DFT results

tetragonal Ca2HfO4 in I4/mmm by evGW0@r2SCAN -> calculated lowest direct bandgap 5.781 eV
monoclinic ScAg3As2O8 in C2/m, (100) in-plane biaxial strain of +2.4% by MS2 -> calculated lowest direct bandgap 1.291 eV
YAuTe2 in R-3m by HISS -> calculated lowest direct bandgap 1.778 eV
monoclinic Y2O3 in C2/m, at 5 gigapascals by WC -> calculated lowest direct bandgap 4.207 eV [observed: Y2O3 (cubic, Ia-3) at ambient pressure: band gap = 5.6 eV]
tetragonal SrO2 in I4/mmm, uniaxial strain ∥ [100]: -2% by r2SCANh -> calculated lowest direct bandgap 4.308 eV
orthorhombic Cl in Cmce, uniaxial strain ∥ [100]: +1.5% by QSGW (remark: doubtful: the cell may not be fully relaxed) -> calculated lowest direct bandgap 7.556 eV
tetragonal Pb2ZrTiO6 in P4mm by HSEsol -> calculated lowest direct bandgap 3.326 eV
monoclinic AgCuIn2Se2Te2 in C2 by HSE06 -> calculated lowest direct bandgap 0.757 eV